Computed values

- NaLiMn$_{3}$S$_{4}$ (space group Fmm2, #42): r²SCAN (remark: the magnetic order is undecided) magnetization M 0.00 μ_B/atom
- Sr3N2Te (space group Pnma): r²SCAN magnetization M 0.00 μ_B/atom
- ThTi2N4 (space group Pmmn): r²SCAN magnetization M 0.00 μ_B/atom
- CsKSnI (space group F-43m): r2SCAN+rVV10 magnetization M 0.00 μ_B/atom
- YAgAs (space group P4/nmm, #129): r²SCAN magnetization M 0.00 μ_B/atom
- Zr$_{2}$SeS$_{3}$ (space group P$\bar{3}$m1, #164): r2SCAN+rVV10 magnetization M 0.00 μ_B/atom
- K$_{2}$ZnSi$_{5}$S$_{12}$ (space group P1, #1): r2SCAN+rVV10 magnetization M 0.00 μ_B/atom
- K$_{5}$AuP$_{2}$ (space group P6$_{3}$/mmc, #194): PBE magnetization M 0.00 μ_B/atom
- CsSbBr$_{6}$ (space group F$\bar{4}$3m, #216): r2SCAN+rVV10 magnetization M 0.00 μ_B/atom
- Rb2KYBr6 (space group P21/c, no. 14): r2SCAN+rVV10 magnetization M 0.00 μ_B/atom
- CsNaO (space group R$\bar{3}$m, #166): vdW-DF3-opt2 magnetization M 0.00 μ_B/atom
- RbLiBr$_{2}$ (space group Cmcm, #63): r2SCAN+rVV10 magnetization M 0.00 μ_B/atom
- Cu$_{2}$HgS$_{2}$ (space group C2, #5): r²SCAN magnetization M 0.00 μ_B/atom
- Cs$_{2}$NiPdF$_{6}$ (space group Fm$\bar{3}$m, #225): PBE magnetization M 0.00 μ_B/atom
- KBaZn$_{2}$Sb$_{4}$ (space group P4mm, #99): r2SCAN+rVV10 magnetization M 0.00 μ_B/atom
- V$_{2}$MoTc$_{2}$Cl$_{15}$ (space group C2, #5): r2SCAN+rVV10 magnetization M 0.00 μ_B/atom
- LaPd$_{2}$Al$_{3}$ (space group P6/mmm, #191): PBE magnetization M 0.00 μ_B/atom
- RhOF (space group P4$_{2}$/m, #84): r²SCAN magnetization M 0.00 μ_B/atom
- NiFeOF$_{3}$ (space group Pmmm, #47): r2SCAN+U magnetization M 0.00 μ_B/atom
- TiCuGaAs (space group P4/nmm, #129): r2SCAN+rVV10 magnetization M 0.00 μ_B/atom
- AgMnF4 (space group P21/c, no. 14): PBE magnetization M 0.67 μ_B/atom
- Mn3Ni6Zn4Sb7 (space group R3): r²SCAN magnetization M 0.62 μ_B/atom
- LaLuAu2O4 (space group C2/m, no. 12): HSE06 magnetization M 0.00 μ_B/atom
- Ba$_{4}$NiRe$_{2}$O$_{12}$ (space group R3m, #160): r2SCAN+U (remark: the magnetic order is undecided) magnetization M 0.11 μ_B/atom